First-principles data

AgZnGaTe3 in C2221, temperature: 300 by r2SCAN meta-GGA -> r2SCAN BTE lattice thermal conductivity along c at room temperature 3.09 W/mK
SbSe2 in Cmc2_1, orthorhombic by AMSET without the carriers' screening of phonons (r2SCAN's bands fitted to HSE06's, with spin-orbit coupling) -> relative contribution of polar optical phonons to hole scattering in the pure crystal at 600 K 94 %, p-type power factor anisotropy at 600 K (AMSET, best-axis peak over worst-axis value at the same doping) 2.2, (S²σ)_max for hole doping along the highest-PF axis (AMSET, T = 600 K) 14.8 μW/(cm K²), electrical conductivity σ computed with AMSET for 10¹⁹ cm⁻³ hole doping at 600 K 29 S/cm, μ_h (p = 10¹⁹ cm⁻³, 600 K, AMSET) 18 cm²/(V s)
Cr3Si-type Nb3Si by r2SCAN meta-GGA -> ω_p,mid/ω_p,max (principal values) 1, total solar absorptance of a smooth, flat surface 37 %, light transmittance τ_v of a layer of thickness 10 nm under daylight illumination 17 %, plasmonic quality factor −ε_1/ε_2 at 633 nm 0.00, reflectance (633 nm) 56 %, absolute reflectance anisotropy between polarizations at 633 nm 0 points
Sc2TiO5 in Cmc2_1, orthorhombic by r2SCAN+rVV10 -> net spin moment 0.0 μ_B/atom